First-principles data

With GGA-PBEsol, we obtain for the pyrite-type platinum dioxide (001) surface (slab thickness = 7.4 Å) a surface energy of 1.6 J m⁻².
With r²SCAN+D3(BJ)-ATM, we obtain for the Al2PAs (110) surface [I-42d, No. 122] (slab thickness = 9.8 Å) (remark: doubtful: it includes the strain energy of another functional's geometry) a surface energy of 1.1 J m⁻².
With GGA-PBEsol, we obtain for the ScTi2N3 (010) surface [Immm, No. 71] (slab thickness = 6.4 Å) a surface energy of 1.4 J m⁻².
Calculations on the (11-20) surface of Mg2Zn3S4Te [R3m] (3.9 Å film) with HSE yield a surface energy of 0.2 J m⁻².
Calculations on the Pt2Pd5 (001) surface [C2/m, No. 12] (slab thickness = 12.2 Å) with BEEF-vdW (remark: doubtful: it includes the strain energy of another functional's geometry) yield a surface energy of 1.6 J m⁻².
Calculations on the (001) surface of scheelite-type KTcO4 [I41/a] (9.4 Å film) with SevenNet-l3i5 (machine-learned potential) yield a surface energy of 0.2 J m⁻².
Calculations on the MgCd2Hg2Te5 (11-20) surface [R3m, No. 160] (slab thickness = 4.6 Å) with HSE yield a surface energy of 0.2 J m⁻².
Calculations on the Mg3La2Co2 (100) surface [C2/m, No. 12] (slab thickness = 5.0 Å) with GGA-PBEsol yield a surface energy of 0.7 J m⁻².